First-principles data

compound, space group, method, ΔE_f [eV/atom]
cubic Ag3 Au1 In8, Pm-3m, PET-OMAD-S (machine-learned potential), -0.08
Hf3SnSe8, P-3m1, LDA, -1.04
WNi, Pmma, PET-OMat-S (machine-learned potential), 0.04
rhombohedral Ir1 Rb1 S2, R-3m, RPA@r2SCAN, -0.51